Calculated properties

When AlSiP (space group #160) is calculated with r2SCAN meta-GGA, the highest principal lattice thermal conductivity (LTC) at 300 K from an r2SCAN phonon BTE calculation is 90.11 W/m·K.

We ran Boltzmann equation in r2SCAN, with Ca's mass set to 87.6 on the barium calcium oxide BaCa₂O₃ (space group #164) (temperature: 300, mass of: Ca, mass: 87.6) and found that its off-diagonal share of the phonon thermal conductivity at 300 K from r2SCAN Boltzmann transport with one atomic species assigned a different mass is 6.96 %, its Γ_4ph/Γ_total of heat-carrying phonons at 300 K (r2SCAN, BTE, mass of one element changed) is 9.3 %, its phonon MFP at 50% κL accumulation at 300 K from the r2SCAN BTE with the atomic mass of one element modified is 17.4 nm, its κph,a (300 K, r2SCAN BTE, modified mass for one atomic species) is 3.85 W/m·K, its κl,b (300 K, BTE, r2SCAN, mass substitution on one element) is 3.85 W/m·K and its c-axis lattice thermal conductivity at 300 K from the Boltzmann transport equation in r2SCAN with the atomic mass of one element altered is 4.30 W/m·K.

We ran HSEsol on Ga₂GeTe (space group #122) and found that its volume is 25.9 Å^3/atom.

We ran r2SCAN+rVV10 on the hafnium zirconium oxide Hf₂ZrO (space group #9) and found that its volume is 17.3 Å^3/atom.

When LuPaO4 (space group P4/mmm) is calculated with r2SCAN meta-GGA, the density is 10.38 g cm⁻³, the energy above the lowest-energy combination of other phases is -126 meV per atom and the cohesive energy per atom is 7.66 eV per atom.

When the titanium tungsten boride TiWB (space group #63) is calculated with r2SCAN meta-GGA, the E_f is -0.61 eV per atom.

We ran phonons at Γ and the response to a field (r2SCAN+rVV10) on the zinc tin oxide Zn₂SnO₄ (space group #91) (temperature: 600, bands: hse06, carriers: holes, doping: 19) and found that its AMSET input static dielectric constant ε0 is 10.7 and its effective polar optical phonon energy ħω_po is 66 meV.

We ran r2SCAN+U on the magnesium manganese oxide Mg₁₁Mn₂O₁₃ (space group #71) (remark: without scattering by spins) and found that its orientation-averaged κph at 300 K with all elements monoisotopic (Boltzmann transport, r2SCAN with a Hubbard U correction) is 19.57 W/m·K.

When a (110)-oriented ordered Mg₀.₂Hg₀.₈Te surface (space group #82) is calculated with r2SCAN+rVV10, the specific surface energy is 0.35 J m-2.

We ran r2SCAN+rVV10 on the lithium palladium telluride Li₃Pd₄Te (space group #229) and found that its magnetic moment per atom is 0.00 μ_B/atom.

We ran HSE06 hybrid DFT on the strontium zinc oxide SrZn₇O₈ (space group #156) and found that its lattice contribution to the thermal conductivity at 300 K, maximum over all directions (Boltzmann transport, HSE06) is 9.72 W/m·K.

We ran r2SCAN meta-GGA on the (101̄2) surface of praseodymium palladium antimonide PrPdSb (space group #194) and found that its specific surface energy is 0.90 J m-2.